Within HSE06, LaY3Te4 (No. 65) is found to have a calculated energy band gap of 0.00 eV.
Within r2SCAN, ZrPdGe (No. 11) is found to have a nearest-neighbour bond length d(Pd–Ge) of 2.52 angstrom and a nearest-neighbour bond length d(Zr–Ge) of 2.78 angstrom.
Cu3ZrSe4 (Amm2) was studied in r2SCAN, where its average QTAIM charge of Cu equals 0.47 e, its average QTAIM charge of Zr equals 1.98 e and its average QTAIM charge of Se equals -0.85 e.
RbSr(CO3)F (P-6m2) was studied in r2SCAN, where its electric field gradient V_zz at Rb equals -4.87 ×10²¹ V/m², its Rb quadrupolar asymmetry parameter η_Q equals 0.00, its absolute value of eQV_zz/h at the rubidium nucleus equals 15.7 MHz, its Rb NQR frequency ν_NQR (highest line) equals 7.85 MHz, its electric field gradient V_zz at Sr equals -1.67 ×10²¹ V/m² and its Sr quadrupolar asymmetry parameter η_Q equals 0.00.
Ga3ZrI7 (No. 8) was studied in r2SCAN+rVV10, where its calculated minimum direct band gap with spin-orbit coupling equals 1.11 eV.
LiAmF4 (No. 88) was studied in r2SCAN, where its distance to the convex hull equals 19 meV atom⁻¹, its crystal binding energy relative to isolated atoms equals 4.96 eV atom⁻¹, its crystal density equals 6.91 g/cm3 and its formation enthalpy with spin-orbit coupling equals -3.742 eV atom⁻¹.
Ag4Al3 (No. 8) was studied in r2SCAN, where its average volume per atom equals 16.4 Å³ per atom.
Within r2SCAN, Rb3MgH5 (No. 140) is found to have a modulus of elasticity in shear of 10.2 GPa, a Young modulus of 24.6 GPa, a Poisson's ratio of 0.21, a crystal density of 2.48 g/cm3, an inverse volume compressibility of 14.0 GPa and a universal anisotropy factor A_U of 0.18.
Within r2SCAN+rVV10, Cs3Rb2H5 (No. 12) is found to have a heat of formation of -0.23 eV atom⁻¹.
Cs3CrBr6 (No. 14) was studied in HSE06, where its calculated E_g^dir equals 3.36 eV.
La2CoNi2 (Immm) was studied in r2SCAN, where its La 5d electron count per atom (filled states) equals 2.5, its centroid of the occupied La 5d PDOS (E_F = 0) equals -2.12 eV, its La 4f electron count per atom (filled states) equals 0.2, its centroid of the occupied La 4f PDOS (E_F = 0) equals -1.68 eV, its Co 3d electron count per atom (filled states) equals 7.7 and its centroid of the occupied Co 3d PDOS (E_F = 0) equals -2.53 eV.
YbCrO3 (ytterbium orthochromite) (No. 62) was studied in r2SCAN+U, where its average volume per atom equals 10.7 Å³ per atom.
V4W2Ga3C3 (No. 15) was studied in r2SCAN, where its heat of formation equals -0.40 eV atom⁻¹.
NpAuGa (No. 194) was studied in r2SCAN, where its Np 6d partial density of states at the Fermi level per eV per Np atom equals 0.76, its Np 5f partial density of states at the Fermi level per eV per Np atom equals 0.50, its Au 5d partial density of states at the Fermi level per eV per Au atom equals 0.14, its Ga 4s partial density of states at the Fermi level per eV per Ga atom equals 0.029 and its Ga 4p partial density of states at the Fermi level per eV per Ga atom equals 0.62.
Within r2SCAN, Sr5C4S (No. 8) is found to have a net magnetization of 0.00 Bohr magnetons per atom.
RaYAuSe3 (No. 63) was studied in r2SCAN+rVV10, where its Y 4d electron count per atom (filled states) equals 1.9, its Au 5d electron count per atom (filled states) equals 9.7, its occupied Au 5d band center relative to the valence band maximum equals -3.84 eV, its Se 4p electron count per atom (filled states) equals 4.9 and its occupied Se 4p band center relative to the valence band maximum equals -2.62 eV.
CaLa2Co2 (No. 65) was studied in r2SCAN, where its average Bader volume per Ca atom equals 34.3 Å^3, its average Bader volume per La atom equals 30.3 Å^3 and its average Bader volume per Co atom equals 24.2 Å^3.
Within r2SCAN, SrY2Pd3 (P4/mmm) is found to have an ε″ (interband, 0.5 eV) of 30, an ε″ (interband, 0.75 eV) of 11, an ε″ (interband, 1 eV) of 12, an ε″ (interband, 1.25 eV) of 18, an ε″ (interband, 1.5 eV) of 17 and an ε″ (interband, 2 eV) of 9.7.
Within HSE06, LaMnCuP2 (I-4m2) is found to have a calculated energy band gap of 0.00 eV.
Within r2SCAN+U, AgNiAuF6 (No. 163) is found to have a nearest-neighbour bond length d(Ni–F) of 2.01 angstrom, a nearest-neighbour bond length d(Au–F) of 2.15 angstrom and a nearest-neighbour bond length d(Ag–F) of 2.38 angstrom.
Within r2SCAN, Y2IrGa (No. 123) is found to have a ρ × λ (worst axis) of 14.6 ×10⁻¹⁶ Ω m².
La4NbN5 (No. 79) was studied in r2SCAN, where its elastic modulus c16 equals 1.6 GPa.
Within r2SCAN, Sc6MgZn5 (No. 71) is found to have a Sc 3d electron count per atom (filled states) of 2.1, a centroid of the occupied Sc 3d PDOS (E_F = 0) of -1.44 eV, a Zn 3d electron count per atom (filled states) of 9.9 and a centroid of the occupied Zn 3d PDOS (E_F = 0) of -7.16 eV.
Ni6AlGe (No. 123) was studied in r2SCAN, where its modulus of elasticity in shear equals 104 GPa, its Young modulus equals 267 GPa, its Poisson's ratio equals 0.29, its crystal density equals 8.53 g/cm3, its inverse volume compressibility equals 210 GPa and its universal anisotropy factor A_U equals 0.48.